YIn<sub>3</sub>S<sub>6</sub> (#11) was studied in a fit to the RPA's screening (on r2SCAN's bands), where its screening wavenumber equals 1.29 Å⁻¹.
BaZrTe<sub>3</sub> (#62) was studied in a fit to the RPA's screening (on r2SCAN's bands), where its screening wavenumber equals 1.17 Å⁻¹.
Hf<sub>2</sub>TiO<sub>6</sub> (#136) was studied in a fit to the RPA's screening (on r2SCAN's bands), where its screening wavenumber equals 1.43 Å⁻¹.
Within a fit to the RPA's screening (on r2SCAN's bands), La12Ga20O47Se (P1) is found to have a screening wavenumber of 1.40 Å⁻¹.
Within a fit to the RPA's screening (on r2SCAN's bands), orthorhombic BiSbSe<sub>3</sub> is found to have a screening wavenumber of 1.19 Å⁻¹.
Cd<sub>5</sub>OS<sub>4</sub> (#119) was studied in a fit to the RPA's screening (on r2SCAN's bands), where its screening wavenumber equals 1.24 Å⁻¹.
Within a fit to the RPA's screening (on r2SCAN's bands), ScNbNi<sub>2</sub>Sn<sub>2</sub> (#160) is found to have a screening wavenumber of 1.38 Å⁻¹.
Within a fit to the RPA's screening (on r2SCAN's bands), CdIn<sub>2</sub>F<sub>4</sub> (#139) is found to have a screening wavenumber of 1.21 Å⁻¹.
Within a fit to the RPA's screening (on r2SCAN's bands), indium orthovanadate (#63) is found to have a screening wavenumber of 1.36 Å⁻¹.
rocksaline MgMoN<sub>2</sub> was studied in a fit to the RPA's screening (on r2SCAN's bands), where its screening wavenumber equals 1.50 Å⁻¹.
Within a fit to the RPA's screening (on r2SCAN's bands), ScAsSe (#62) is found to have a screening wavenumber of 1.31 Å⁻¹.
Within a fit to the RPA's screening (on r2SCAN's bands), Ag<sub>4</sub>HgSi<sub>2</sub>S<sub>7</sub> (#9) is found to have a screening wavenumber of 1.26 Å⁻¹.
Within a fit to the RPA's screening (on r2SCAN's bands), ZnBeSi<sub>2</sub>N<sub>4</sub> (#82) is found to have a screening wavenumber of 1.48 Å⁻¹.
Ga<sub>3</sub>AlO<sub>6</sub> (#148) was studied in a fit to the RPA's screening (on r2SCAN's bands), where its screening wavenumber equals 1.49 Å⁻¹.
Within a fit to the RPA's screening (on r2SCAN's bands), ZnBe<sub>2</sub>S<sub>3</sub> (#43) is found to have a screening wavenumber of 1.31 Å⁻¹.
Within a fit to the RPA's screening (on r2SCAN's bands), wolframite-type scandium orthotantalate is found to have a screening wavenumber of 1.45 Å⁻¹.
Within a fit to the RPA's screening (on r2SCAN's bands), zircon-type yttrium(III) phosphate is found to have a screening wavenumber of 1.47 Å⁻¹.
Within a fit to the RPA's screening (on r2SCAN's bands), Y<sub>3</sub>GaO<sub>6</sub> (#36) is found to have a screening wavenumber of 1.43 Å⁻¹.
MgPbP<sub>2</sub> (#122) was studied in a fit to the RPA's screening (on r2SCAN's bands), where its screening wavenumber equals 1.14 Å⁻¹.
Ba<sub>2</sub>La<sub>2</sub>Se<sub>5</sub> (#64) was studied in a fit to the RPA's screening (on r2SCAN's bands), where its screening wavenumber equals 1.23 Å⁻¹.
Ge4Se9 (Pca21) was studied in a fit to the RPA's screening (on r2SCAN's bands), where its screening wavenumber equals 1.15 Å⁻¹.
Within a fit to the RPA's screening (on r2SCAN's bands), ZnBeTe<sub>2</sub> (#115) is found to have a screening wavenumber of 1.20 Å⁻¹.
Within a fit to the RPA's screening (on r2SCAN's bands), Ca<sub>2</sub>Zn<sub>2</sub>P<sub>3</sub> (#12) is found to have a screening wavenumber of 1.26 Å⁻¹.
Mg<sub>2</sub>SeS (#166) was studied in a fit to the RPA's screening (on r2SCAN's bands), where its screening wavenumber equals 1.26 Å⁻¹.